Simulation summary

compound  symmetry  case  functional  remark  result
SiMe3(OH) adsorbed on Si(100)-(2×1), with one OH and one H on each dimer, and every OH on the same side of the row  -  molecular adsorption, coverage 0.85 nm⁻²  r²SCAN+rVV10  not checked against measurements  adsorption energy (negative if bound) -0.83 eV
Si-doped Ru(101̄0) (one substitutional Si in the topmost layer)  -  -  r²SCAN+rVV10 on rescaled rev-vdW-DF2 geometries  the same calculation in rev-vdW-DF2 missed its lab check on pure metals  reaction energy ΔE for host + Si(s) → Si-substituted host + Ru(s) -2.12 eV; ΔE_seg (this site minus the equivalent site at 4.6 Å depth) -1.76 eV
alpha-quartz SiO2  P3221  C on O's site next to C on Si's site, charge -1, spin 1/2, about C1 symmetry, nucleus: C with 1 C at 1.50 Å and 2 Si at 1.85 to 2.08 Å, part of the defect and with the most spin  r²SCAN on HSE06 geometries  this charge is never the stable one  net spin within the atom's Voronoi cell 0.819 electrons
gas-phase reaction BH2F → BHF + H  -  -  rev-vdW-DF2//PBE0-D3(BJ)  not checked against measurements  ΔH_r(T = 298 K) 428.5 kJ/mol
gaseous HfH3Cl  -  name: chlorotrihydridohafnium  ωB97M-V//ωB97X-D3(BJ)  not checked against measurements  vertical ionization energy 11.16 eV; ionization energy (adiabatic, cation rearranged) 9.07 eV; vertical electron affinity (VEA) 0.50 eV; EA (adiabatic) 0.69 eV; anion vertical detachment energy 1.23 eV
ditantalum nitride  P3̄1m, No. 162  nickel incorporated on the nitrogen sublattice (Ni(N)), most stable of the symmetry-inequivalent sites, chemical-potential limits from the pure elements or the onset of spontaneous vacancies, other compounds neglected  PBEsol on r²SCAN geometries  not checked against measurements  defect formation energy of dissolved Ni, Ta-rich chemical potentials, bulk Ni reference 2.47 eV; defect formation energy of dissolved Ni, N-rich chemical potentials, bulk Ni reference 5.64 eV
otherwise uncovered Si(001)-2×1 surface, one C atom buried just below the reacting site  -  reaction SiH2Cl* → SiHCl* + H* (decomposition of an adsorbed fragment; the group's H moves to a surface Si atom that is three or more bonds from its site, and its Si atom bonds to a surface Si atom that is two bonds from its site) at the two atoms of one dimer (Si-SiH2Cl and Si-Cl), surface supercell of 2.36 nm²  HSE06-D3(BJ)//r²SCAN+rVV10  r2SCAN+rVV10 missed its lab check on barriers; other bonds change too  reverse reaction barrier 2.19 eV
polar orthorhombic (Pca21) HfO2 with Sr on 3.12% of the cation sites and compensating vacancies on 1.56% of the O sites  -  (001) film at 0% biaxial strain, one quasi-random Hf31SrO63 cell, single domain, axis 1 the long one and 3 along the polarization as counted from fluorite  LDA  not checked against measurements  e33 -1.46 C/m²; e31 -1.16 C/m²; e32 -1.45 C/m²; e15 -0.15 C/m²; e24 0.63 C/m²
wurtzite ZnO  P63mc  vanadium (V, which isn't a vacancy) on Zn's site, charge +2, spin 1/2, about Cs symmetry, nucleus: V with 4 O at 1.80 to 1.82 Å, part of the defect and with the most spin  r²SCAN on HSE06 geometries  transition-metal guests' couplings missed their lab check; the orbital term is left out, and may be large  dipolar ⁵¹V hyperfine coupling T (A∥ = a_iso + 2T) -97.4 MHz
amorphous Ga-Zn oxide (Ga:Zn = 1:1)  -  O atom (bonded to 3 Ga; 2.71 Å from the defect) at an O vacancy (charge 0; the missing O was bonded to 3 Ga; nearest metals Ga at 1.5 Å, Ga at 1.7 Å, Ga at 2.7 Å, Zn at 3.1 Å and Zn at 3.2 Å)  r2SCAN  not checked against measurements; a learned potential made the glass; with the core hole its sign may differ  initial-state contribution to the O 1s binding energy shift from the average over O atoms in the defect-free film -0.46 eV; initial-state ΔBE(O 1s) vs. the same atom without the defect -0.19 eV
H-covered InP(001)-2×2  -  reaction P2(g) → P2* (adsorption of a growth species), one H on each dimer, 1.39 nm² cell  RPBE//r²SCAN+rVV10  not checked against measurements  adsorption energy (negative if bound) -0.15 eV
a-In-Zn-O (cation ratio In:Zn = 1:5)  -  O atom (bonded to 1 In and 3 Zn; 3.94 Å from the defect) at interstitial H (charge -1; as a hydroxyl; nearest metals Zn at 2.3 Å, Zn at 2.3 Å, Zn at 2.6 Å, Zn at 2.7 Å and Zn at 2.9 Å)  LAK on r²SCAN geometries  such values missed their lab check; a learned potential made the glass; it may ionize in a larger cell; metals trap two of the electrons, and in HSE06 such forms are almost never as stable as charge +1  ¹⁷O QCC (C_Q) 2.57 MHz
the reaction HI* + F* → HF* + I* on Rh(111)  -  -  harmonic transition-state theory on RPBE//rev-vdW-DF2  no saddle, as the path falls straight to the products  300 °C reverse rate constant per site at unit coverages, log10(k/s⁻¹) -4.1
threefold-coordinated Si atom (two Si neighbors, one Ge neighbor, one dangling bond) near the interface of nitrided SiO₂ on Si₀.₇₅Ge₀.₂₅(110) strained to the in-plane lattice constant of Si  -  within Si₀.₇₅Ge₀.₂₅, 0.7 Å from interface no. 1  TASK  one site in one model; the same calculation in HSE06 failed its lab check on Si and SiC  thermodynamic charge transition level ε(0/-1) referenced to the Si₀.₇₅Ge₀.₂₅ valence band maximum 0.47 eV
reaction 13/6 TaSi2(s) + Ta(CH3O)5(g) → 5/2 SiO2(s) + 11/6 SiC(s) + 19/6 TaC(s) + 15/2 H2(g)  -  -  RPBE//rev-vdW-DF2  this method missed its lab check, putting depositions too far uphill  reaction energy without zero-point or thermal corrections -5.95 eV; Gibbs free energy of reaction at 200 °C and 1 bar partial pressure of each gas -10.22 eV; Gibbs free energy of reaction at 300 °C and 1 bar partial pressure of each gas -10.77 eV; Gibbs free energy of reaction at 400 °C and 1 bar partial pressure of each gas -11.34 eV
the reaction CHOH* → HCO* + H* on Ru/Si-terminated CsCl-type RuSi(110)  -  -  rev-vdW-DF2  -  stretched O-H bond length in the TS geometry (bond breaking) 1.48 Å; absolute value of the transition-state imaginary frequency, frozen slab 891 1/cm; transition-state net Bader charge of the adsorbate -0.16 e; zero-point vibrational energy correction to the forward reaction barrier -0.21 eV
gas-phase reaction AlH2(MeCp) → AlH(MeCp) + H  -  -  a collision-limit estimate on ωB97M-V//PBE0-D3(BJ) with Lindemann falloff  not checked against measurements  log10(k_max / s⁻¹) at 300 °C in 100 Pa N₂, with k_max an upper bound on the rate constant -14.4
GeH₃⁻ + GaCl₂ fragmentation channel in DEA to gaseous Ga(GeH₃)Cl₂  -  -  ωB97M-V//ωB97X-D3(BJ)  not checked against measurements  thermodynamic threshold (T = 0 K) 1.16 eV
Mo(CH3NCH2)(N(CH3)2)3 adsorbed on Si-terminated tetragonal MoSi2(112)  -  -  rev-vdW-DF2  -  Bader charge on the adsorbate (net) -1.36 e; adsorption-induced work function shift Δφ for a surface area of 1.65 nm² per adsorbate -1.30 eV; maximum harmonic vibrational wavenumber of the adsorbate 3047 1/cm
low-density a-InGaZnO₄ (ρ = 4.75 g/cm³)  -  O atom (bonded to 2 In and 1 Zn at 1.89 to 2.10 Å), defect-free, melt-quenched sample 2  r²SCAN with semicore states  such values missed their lab check; a learned potential made the glass  ¹⁷O QCC (C_Q) 2.97 MHz
gold atom replacing sulfur in a free-standing 1T-SnS₂ monolayer  -  -  rev-vdW-DF2  depends on the cell's size; a carrier spreads over the cell; a lower bound, as the guest's own compounds aren't counted; not checked against measurements  formation energy in charge state 0, Sn-rich conditions, with Au in equilibrium with fcc Au 1.35 eV; formation energy in charge state 0, S-rich conditions, with Au in equilibrium with fcc Au 1.90 eV
gaseous SiF2ClI  -  name: chlorodifluoroiodosilane  r²SCAN-D4//ωB97X-D3(BJ)  this method's mean absolute error is over its lab check's limit  vertical ionization energy 10.33 eV
amorphous In-Ga-Zn oxide (In:Ga:Zn = 2:2:1)  -  O atom (bonded to 3 In; 2.97 Å from the defect) at interstitial H (charge -1; as a hydroxyl; nearest metals In at 2.6 Å, In at 2.6 Å, In at 2.7 Å, Ga at 2.8 Å and In at 2.8 Å)  HSE06 on r²SCAN geometries  such values missed their lab check; a learned potential made the glass; it may ionize in a larger cell; metals trap two of the electrons, and in HSE06 such forms are almost never as stable as charge +1  ¹⁷O QCC (C_Q) 4.48 MHz
Ti-substituted HfO₂ with the tetragonal P42/nmc structure and an Ti cation fraction of 12.5%  -  +2% biaxial strain relative to the polar phase's (001) plane, lowest-energy orientation for this phase, one Hf₂₈Ti₄O₆₄ SQS cell  r²SCAN+rVV10  not checked against measurements; the tetragonal cell is distorted, and is tetragonal only on average  ⟨ε_∞⟩ 4.84
amorphous Ga2O3  -  Ga atom (neighbours O at 1.82, 1.89, 1.90, 2.04 and 2.16 Å; nearest metal Ga at 3.03 Å; 2.69 Å from the defect) at interstitial H (charge +1; as a hydroxyl; nearest metals Ga at 2.4 Å, Ga at 2.5 Å, Ga at 2.7 Å, Ga at 3.1 Å and Ga at 3.3 Å)  r²SCAN ΔSCF  not checked against measurements; a learned potential made the glass; includes a lasting rearrangement of the glass; without the cell's charged background, about 0.2 eV higher per unit of positive charge  Ga 2p core-level shift (CLS) from the mean Ga binding energy in the pristine film -0.16 eV
Te-substituted 4H-SiC (P63mc, dopant concentration 7.6×10²⁰ cm⁻³, 1.56% of Si positions)  -  neutral dopant in a periodic supercell, hexagonal site with 4 C neighbors, undoped r2SCAN lattice parameters, 3m site symmetry, without SOC  r2SCAN  not checked against measurements; another form is close in energy, and other methods may prefer it  zone-folding-corrected conduction-band group velocity relative to the undoped band's, at the Fermi level that one electron per dopant would give 0.96; spectral weight of the unfolded conduction band at the hypothetical E_F for n = N_dopant 77 %; Te character of the conduction band at the Fermi level corresponding to one electron per dopant 5.4 %; replaced-atom character of the undoped conduction band at the energy corresponding to a filling of one electron per dopant 1.2 %
gas-phase dissociative ionization e⁻ + GaMe2(SiMe3) → GaMe(SiMe3) + CH3⁺ + 2 e⁻  -  -  PBE0-D3(BJ)//ωB97X-D3(BJ)  not checked against measurements  thermodynamic threshold (T = 0 K) 13.00 eV
the gas-phase dissociative electron attachment e⁻ + MoHCl2 → MoCl2 + H⁻  -  -  B2GP-PLYP-D3(BJ)//ωB97X-D3(BJ)  not checked against measurements  thermodynamic threshold (T = 0 K) 1.91 eV
CuAl2  I4/mcm  Sn on Al's site, rich limits set by the pure elements or spontaneous vacancies, ignoring other compounds  optB86b-vdW on r²SCAN geometries  not checked against measurements  defect formation energy of dissolved Sn, Cu-rich chemical potentials, bulk Sn reference 0.33 eV; defect formation energy of dissolved Sn, Al-rich chemical potentials, bulk Sn reference 0.57 eV
F on O's site in amorphous In-Ga-Zn oxide (In:Ga:Zn = 4:1:1)  -  at an O site originally bonded to Ga at 1.98 Å, In at 2.11 Å, In at 2.23 Å, In at 2.43 Å  r2SCAN  a learned potential made the glass; not checked against measurements; one site in one model  reaction energy for filling the oxygen vacancy with ½F₂ (charge state +2 → +1, Fermi level at the CBM, negative if favorable) -4.30 eV
amorphous In-Ga-Zn oxide (In:Ga:Zn = 3:1:2)  -  O atom (bonded to 2 In, 1 Ga and 1 Zn; 3.88 Å from the defect) at an O vacancy holding one H (charge +1; as H on metal; the missing O was bonded to 4 In; nearest metals In at 2.0 Å, In at 2.3 Å, In at 2.4 Å, In at 2.4 Å and In at 3.4 Å)  LAK on r²SCAN geometries  such values missed their lab check; a learned potential made the glass; the structure isn't a minimum in HSE06; includes a lasting rearrangement of the glass  ¹⁷O QCC (C_Q) 3.44 MHz
Ruddlesden-Popper Sr5Ti4O13  -  (001) film clamped to the lattice of SrMoO3, space group Cmc21, the ideal Ruddlesden-Popper cell's axes a ≤ b  r²SCAN+rVV10  not checked against measurements; the cell is polar, so this may be a frozen ferroelectric's response  ionic polarization calculated from formal charges 16.0 μC/cm2